DFT results

Crystal; Symmetry; Case; Theory; Density of states N(E) averaged over approximately E_F ± 0.4 eV [states/eV per atom]; Spin polarization P close to the Fermi level [%]; Largest local magnetic moment (spin contribution) [Bohr magnetons]
tetragonal HfFe₂Al; #123; neutral Hf_Al center, simulation box of 32 atoms; DFT (PBEsol); 1.046; -28.19; 0.340